First-principles data

GGA-PBE run on D022 Al3Ta, -2% axial strain in the [001] direction finished: average transverse strain = 0.354 %
PET-OMat-S (machine-learned potential) run on gamma-Nb4N3 in I4/mmm, -3.6% biaxial strain in the (001) plane finished: mean atomic volume = 11.6 Å3/atom
GGA-PBEsol run on Li2VSe2 in I222 finished: average DOS within approximately ±0.4 eV of the Fermi level = 0.432 states/eV per atom, spin polarisation near the Fermi level = 47.59 %, maximum local spin moment = 1.983 μ_B, energy difference ΔE with respect to the P-4m2 arrangement having 67% dissimilar-atom pairs = -35.65 meV atom⁻¹
GGA-PBE run on ordered Zr0.5Ti0.5N in P4/mmm (remark: doubtful: it includes the strain energy of another functional's geometry) finished: ΔE (vs. C2/m phase) = 14.36 meV atom⁻¹
GGA-PBEsol run on RuPtCuAl3 in Pmmm finished: average DOS within approximately ±0.2 eV of the Fermi level = 0.361 states/eV per atom
TPSS run on Hf2LaNaO6 in P4/mmm (remark: doubtful) finished: hole eff. mass (directional harmonic avg.) = 1.633 m_e
HSE06 hybrid DFT run on cubic perovskite BaO3Ru (remark: doubtful) finished: maximum local spin moment = 1.103 μ_B
GGA-PBEsol run on Pd6ScTa in P4/mmm, +1.5% axial strain in the [110] direction finished: unit cell dimension a = 3.947 Å, lattice constant c = 7.809 Å, crystal density = 11.80 g/cm^3, mean NN distance = 2.743 Å, minimum first-shell coordination distance d_min of Ta = 2.735 Å, maximum first-shell Ta–neighbour separation r_max = 2.814 Å